Calculated properties

1. 4H-silicon carbide, Ti-P pair (Ti_Si–P_C), 4H polytype, charge 0, spin 1/2, on the quasi-cubic site of C and the quasi-cubic site of Si, about Cs symmetry, nucleus: Si with 3 C at 1.86 to 1.87 Å and 1 P at 2.15 Å, 3.76 Å from the atom with the most spin, mean of 2 alike: PBEsol on HSE06 geometries (remark: not fully relaxed; the isotropic part lacks core polarization) A_iso(²⁹Si) -22.4 MHz, ²⁹Si anisotropic HFCC A_aniso (A∥ = A_iso + 2A_aniso) -1.39 MHz
2. diamond cubic silicon (Fd-3m, no. 227), Fe-Au pair (Fe_i–Au_Si), charge +1, spin 1, about Cs symmetry, nucleus: Si with 3 Si at 2.34 to 2.35 Å, 1 Au at 2.48 Å and 1 Fe at 2.85 Å, 2.85 Å from the atom with the most spin: DD-PBE0 on HSE06 geometries (remark: may be spin-contaminated; the isotropic part lacks core polarization) A_iso(²⁹Si) 18.9 MHz, ²⁹Si anisotropic HFCC A_aniso (A∥ = A_iso + 2A_aniso) 11.0 MHz